{"compound": "wurtzite zinc monoxide", "system": "As substitutional on O, spin-polarized, total moment 1 μB at charge state 0 and 0 μB at charge state -1", "method": "HSE06", "transition level above valence band (0/-1) [eV]": 1.97, "transition level below conduction band (0/-1) [eV]": 0.57, "measured": "ZnO (P63mc): defect level above the valence band = 180 meV (for As, acceptor, from temperature dependence of photoluminescence), defect level above the valence band = 164 meV (for As, As-related acceptor, deeper of two, photoluminescence)"}
{"compound": "bixbyite In2O3", "space_group": "Ia-3", "system": "Ag on In's site, on the In site with 6 O neighbours at a mean 2.19 Å, net spin 0 μB at charge 0 and 1 μB at charge -1", "method": "HSE06", "transition level above valence band (0/-1) [eV]": 1.91, "transition level below conduction band (0/-1) [eV]": 0.69}
{"compound": "Si2N2O", "space_group": "Cmc21", "system": "vanadium (V, which isn't a vacancy) on Si's site, in its lowest form at each charge", "method": "HSE06", "remark": "not checked against measurements", "transition level above valence band (0/-1) [eV]": 3.27, "pressure coefficient of the transition level's height above the valence band (0/-1) [meV/GPa]": 34, "pressure coefficient of the transition level's depth below the conduction band (0/-1) [meV/GPa]": 24}
{"compound": "wurtzite aluminium nitride", "system": "Au substitutional on Al, spin-polarized, total moment 3 μB at charge state +1 and 2 μB at charge state 0", "method": "HISS", "remark": "this method missed its lab check", "transition level above valence band (+1/0) [eV]": 1.54, "transition level below conduction band (+1/0) [eV]": 5.08}
{"compound": "NO occupying one selenium site in suspended monolayer InSe", "method": "HSE06", "remark": "the defect holds the carrier little better than the perfect sheet does; such values missed their lab check", "transition level above valence band (+2/+1) [eV]": -0.71, "transition level below conduction band (+2/+1) [eV]": 2.97, "transition level relative to the vacuum level (+2/+1) [eV]": -7.14}
{"compound": "rhombohedral dibismuth triselenide", "space_group": "R-3m", "system": "N interstitial", "method": "DD-RSH-CAM", "remark": "a lower state may be missing; spin-orbit coupling matters here, and is left out; a charge may not be stable; this method missed its lab check", "transition level above valence band (+3/+2) [eV]": 0.06, "transition level below conduction band (+3/+2) [eV]": 0.69, "transition level above valence band (+2/-1) [eV]": 0.28, "transition level below conduction band (+2/-1) [eV]": 0.47}
{"compound": "wurtzite CdSe", "space_group": "P63mc", "system": "Au on Cd's site", "method": "HSE06", "remark": "spin-orbit coupling matters here, and is left out; less sure for a partly filled d or f shell", "transition level above valence band (0/-1) [eV]": 0.69, "transition level below conduction band (0/-1) [eV]": 0.89}
{"compound": "CuAu-I ordered InGaAs2", "space_group": "P-4m2", "system": "Cr on Ga's site, net spin 3 μB at charge 0 and 4 μB at charge -1", "method": "HSE06", "transition level above valence band (0/-1) [eV]": 0.39, "transition level below conduction band (0/-1) [eV]": 0.24}
{"compound": "rhombohedral yttrium oxide fluoride", "space_group": "R-3m", "system": "Pt interstitial", "method": "DD-RSH-CAM", "remark": "a lower state may be missing; spin-orbit coupling matters here, and is left out; less sure for a partly filled d or f shell; the host's gap may be too wide; this method missed its lab check", "transition level above valence band (+4/+2) [eV]": 2.86, "transition level below conduction band (+4/+2) [eV]": 5.67, "transition level above valence band (+2/0) [eV]": 4.31, "transition level below conduction band (+2/0) [eV]": 4.21}
{"compound": "rhombohedral lanthanum aluminium oxide", "space_group": "R-3c", "system": "Cl interstitial", "method": "r²SCAN with HSE06 band edges", "remark": "a lower state may be missing; not converged with the cell's size; r2SCAN misplaces the host's 4f levels; the host's gap may be too narrow; the carriers probably lie mostly on the host's atoms; the guest may have taken a host atom's site", "transition level above valence band (+1/-1) [eV]": 3.07, "transition level below conduction band (+1/-1) [eV]": 2.25}
{"compound": "ordered Mg₀.₅Zn₀.₅Se", "space_group": "P-4m2", "system": "Cl interstitial, ordered alloy", "method": "HSE06", "remark": "a lower state may be missing; the host's gap may be too narrow; the guest may have taken a host atom's site; this method missed its lab check", "transition level above valence band (+1/-1) [eV]": 1.61, "transition level below conduction band (+1/-1) [eV]": 1.33}
{"compound": "bixbyite lanthanum sesquioxide", "system": "Pd interstitial", "method": "DD-RSH-CAM", "remark": "a lower state may be missing; less sure for a partly filled d or f shell; r2SCAN misplaces the host's 4f levels; the host's gap may be too wide; this method missed its lab check", "transition level above valence band (+4/+2) [eV]": 1.79, "transition level below conduction band (+4/+2) [eV]": 4.42, "transition level above valence band (+2/+1) [eV]": 2.83, "transition level below conduction band (+2/+1) [eV]": 3.38, "transition level above valence band (+1/0) [eV]": 3.23, "transition level below conduction band (+1/0) [eV]": 2.99}
{"compound": "hafnon (hafnium(IV) silicate)", "system": "As substitutional on O", "method": "DD-RSH-CAM", "remark": "an unsure finite-size correction; the carriers may be the host's own; a charge may not be stable; this method missed its lab check", "transition level above valence band (+7/+5) [eV]": 0.88, "transition level below conduction band (+7/+5) [eV]": 8.01}
{"compound": "α-quartz silicon(IV) oxide", "space_group": "P3₂21", "system": "C substitutional on O paired with a Cu interstitial, N↑ − N↓ equivalent to 1 μB at q = -2 and 0 μB at q = -3, higher-lying local minimum at q = -3", "method": "r2SCAN", "remark": "one charge is never the lowest (negative U); an unsure charge correction; this method missed its lab check", "transition level above valence band (-2/-3) [eV]": 6.20, "transition level below conduction band (-2/-3) [eV]": 0.40}
{"compound": "molybdenum interstitial in amorphous Zr₂Al₂O₇", "system": "mean of per-cell minimum-energy sites", "method": "r²SCAN+rVV10 on r²SCAN geometries", "remark": "not checked against measurements; a learned potential made the glass", "transition level above valence band (+5/+4) [eV]": 1.28}
{"compound": "Se-substitutional Hf in freestanding ML 2H-MoSe₂", "method": "rev-vdW-DF2", "remark": "such values missed their lab check", "transition level above valence band (+1/0) [eV]": -0.01, "transition level below conduction band (+1/0) [eV]": 1.50, "transition level relative to the vacuum level (+1/0) [eV]": -5.54}
{"compound": "diamond (carbon)", "system": "Ir on a lattice site, spin-polarized, total moment 0 μB at charge state +1 and 1 μB at charge state 0", "method": "HISS", "remark": "this method missed its lab check", "transition level above valence band (+1/0) [eV]": 3.46, "transition level below conduction band (+1/0) [eV]": 2.56}
{"compound": "tetragonal magnesium difluoride", "system": "Bi substitutional on Mg", "method": "r²SCAN with HSE06 band edges", "remark": "spin-orbit coupling matters here, and is left out; the host's gap may be too narrow", "transition level above valence band (+1/0) [eV]": 6.83, "transition level below conduction band (+1/0) [eV]": 2.64, "transition level above valence band (0/-1) [eV]": 8.21, "transition level below conduction band (0/-1) [eV]": 1.26, "transition level above valence band (-1/-2) [eV]": 8.70, "transition level below conduction band (-1/-2) [eV]": 0.77}
{"compound": "ordered Hf₀.₅Zr₀.₅O₂", "space_group": "Pc", "system": "Hf vacancy, spin-polarized, total moment 0 μB at charge state 0 and 1 μB at charge state -1", "method": "HSE06", "remark": "the same atoms are lower as another defect", "transition level above valence band (0/-1) [eV]": 1.57, "transition level below conduction band (0/-1) [eV]": 4.05}
{"compound": "wurtzite gallium mononitride", "system": "Zn substitutional on Ga paired with a Ga vacancy, N↑ − N↓ equivalent to 2 μB at q = 0 and 3 μB at q = -1, higher-lying local minimum at q = 0", "method": "HSE06", "remark": "the same atoms are lower as another defect; may be a broken-symmetry spin state; the spin is unsure", "transition level above valence band (0/-1) [eV]": 1.07, "transition level below conduction band (0/-1) [eV]": 2.14}
{"compound": "rhodium interstitial in amorphous Al₂SiO₅", "system": "mean of per-cell minimum-energy sites", "method": "r²SCAN+rVV10 on r²SCAN geometries", "remark": "not checked against measurements; a learned potential made the glass", "transition level above valence band (+3/+2) [eV]": 0.18, "transition level above valence band (+2/+1) [eV]": 1.21, "transition level above valence band (+1/0) [eV]": 2.49, "transition level above valence band (0/-1) [eV]": 2.87}
{"compound": "ordered Ga₀.₈₇₅Al₀.₁₂₅As", "space_group": "F-43m", "system": "Sn substitutional on Al, ordered alloy", "method": "HSE06 + a hydrogenic model with r²SCAN's band mass", "remark": "spin-orbit coupling matters here, and is left out; this method missed its lab check", "transition level above valence band (+1/0) [eV]": 1.48, "transition level below conduction band (+1/0) [eV]": 0.00}
{"compound": "4H-carborundum", "system": "B substitutional on C paired with a Mg substitutional on Si, most stable geometry for each charge state", "method": "r2SCAN", "remark": "its two charges lie on unlike sites or axes; not checked against measurements", "transition level above valence band (-1/-2) [eV]": 1.53, "pressure coefficient of the transition level's height above the valence band (-1/-2) [meV/GPa]": 6, "pressure coefficient of the transition level's depth below the conduction band (-1/-2) [meV/GPa]": -4}
{"compound": "InGaZnO4", "space_group": "P2/m", "system": "Al on Ga's site next to interstitial O, with its cations ordered, net spin 1 μB at charge -1 and 0 μB at charge -2, in a metastable form at charge -2", "method": "HISS", "remark": "one charge is never the lowest (negative U); the pair isn't bound at some charges; this method missed its lab check", "transition level above valence band (-1/-2) [eV]": 2.92, "transition level below conduction band (-1/-2) [eV]": 1.12}
{"compound": "iridium interstitial in amorphous Ta₃N₅", "system": "mean of per-cell minimum-energy sites", "method": "HSE06 on r²SCAN geometries", "remark": "not checked against measurements; a learned potential made the glass", "transition level above valence band (+3/+1) [eV]": 1.50}
{"compound": "dizinc stannate (Zn₂SnO₄)", "space_group": "P4₁22", "system": "Ir substitutional on Zn, lattice site of multiplicity 4 and Wyckoff letter a, bonded to 6 O, bond lengths averaging 2.13 Å", "method": "HSE06 + a hydrogenic model with r²SCAN's band mass", "remark": "spin-orbit coupling matters here, and is left out; less sure for a partly filled d or f shell; the host's gap may be too narrow", "transition level above valence band (+1/0) [eV]": 3.28, "transition level below conduction band (+1/0) [eV]": 0.03}
{"compound": "beta-trisilicon tetranitride", "space_group": "P6₃/m", "system": "C substitutional on N paired with a N vacancy, N sites with 3 Si ligands, mean bond length 1.73 Å, and 3 Si ligands, mean bond length 1.74 Å, net spin moment 0 μB when the charge is +2 and 1 μB when it is +1, metastable geometry at charge +1", "method": "r2SCAN", "remark": "one charge is never the lowest (negative U); this method missed its lab check", "transition level above valence band (+2/+1) [eV]": 0.71, "transition level below conduction band (+2/+1) [eV]": 4.28}
{"compound": "ordered Ga₀.₂₅Al₀.₇₅P", "space_group": "P-43m", "system": "Sb substitutional on Ga, ordered alloy", "method": "HSE06", "transition level above valence band (+2/+1) [eV]": 1.18, "transition level below conduction band (+2/+1) [eV]": 1.13, "transition level above valence band (+1/0) [eV]": 1.59, "transition level below conduction band (+1/0) [eV]": 0.72}
{"compound": "cristobalite-like germanium(IV) selenide", "space_group": "I-42d", "system": "P interstitial", "method": "HSE06", "remark": "a lower state may be missing; the guest may have taken a host atom's site; the host's gap may be too narrow; this method missed its lab check", "transition level above valence band (+1/-1) [eV]": 1.10, "transition level below conduction band (+1/-1) [eV]": 1.35}
{"compound": "alpha-tellurium(IV) oxide", "space_group": "P4₁2₁2", "system": "Pd substitutional on Te", "method": "r²SCAN with HSE06 band edges", "remark": "less sure for a partly filled d or f shell; the carriers may be the host's own; a charge may not be stable; the host's gap may be too narrow", "transition level above valence band (+4/+3) [eV]": 0.46, "transition level below conduction band (+4/+3) [eV]": 3.71}
{"compound": "tetragonal lead(II) titanate", "space_group": "P4mm", "system": "K substitutional on Ti", "method": "HSE06", "remark": "the host's gap is unsure", "transition level above valence band (-1/-3) [eV]": 0.47, "transition level below conduction band (-1/-3) [eV]": 2.65}
{"compound": "cobalt interstitial in amorphous GeSe", "system": "mean of per-cell minimum-energy sites", "method": "PBEsol on r²SCAN geometries", "remark": "not checked against measurements; a learned potential made the glass; an electronic state is unsure; charge or spin leaves the guest in some cells", "transition level above valence band (+1/0) [eV]": 0.45}